Computed values

Calculations on sulfur interstitial migration in Ta2N (P-31m, No. 162) (at rest S takes a site of N and pushes that atom out, at the highest saddle for diffusion in three dimensions, S next to 6 Ta and 1 N, host N displaced off the lattice sites) with r2SCAN meta-GGA yield a minimum S-Ta distance of 2.28 Å, a minimum S-N distance of 2.30 Å and a S–vacancy distance (vacancy on the nearest ideal N site) of 0.17 Å.